Simulation summary

Calculations on Na4TlCu3F12 (space group Im-3) with r2SCAN+U yield a nearest neighbours (Cu–F) of 1.85 Å, a nearest neighbours (Na–F) of 2.26 Å and a nearest neighbours (Tl–F) of 3.01 Å. Calculations on C14 YMg2 with r2SCAN meta-GGA yield a nearest neighbours (Mg–Mg) of 2.95 Å and a nearest neighbours (Y–Mg) of 3.53 Å. Calculations on Y4NiCr3O12 (space group P-1) with r2SCAN+U yield a nearest neighbours (Cr–O) of 1.89 Å, a nearest neighbours (Ni–O) of 2.00 Å and a nearest neighbours (Y–O) of 2.21 Å. Calculations on La6Si7Br3 (space group Pmmn) with r2SCAN meta-GGA yield a nearest neighbours (Si–Si) of 2.41 Å, a nearest neighbours (La–Si) of 3.07 Å and a nearest neighbours (La–Br) of 3.16 Å. Calculations on Y2Al2Sn (space group Cmmm) with r2SCAN meta-GGA yield a nearest neighbours (Al–Al) of 2.62 Å, a nearest neighbours (Al–Sn) of 2.97 Å and a nearest neighbours (Y–Al) of 3.09 Å. Calculations on Hf3TiSb2P2 (space group P3m1) with r2SCAN meta-GGA yield a nearest neighbours (Ti–P) of 2.48 Å, a nearest neighbours (Hf–P) of 2.57 Å, a nearest neighbours (Ti–Sb) of 2.83 Å and a nearest neighbours (Hf–Sb) of 2.92 Å. With r2SCAN meta-GGA, we obtain for Ba2RuIrO6 (space group R-3m) a nearest neighbours (Ru–O) of 1.98 Å, a nearest neighbours (Ir–O) of 2.01 Å and a nearest neighbours (Ba–O) of 2.83 Å. Calculations on BaLa2CrN4 (space group Cmcm) with r2SCAN meta-GGA yield a nearest neighbours (Cr–N) of 1.79 Å, a nearest neighbours (La–N) of 2.50 Å and a nearest neighbours (Ba–N) of 2.99 Å.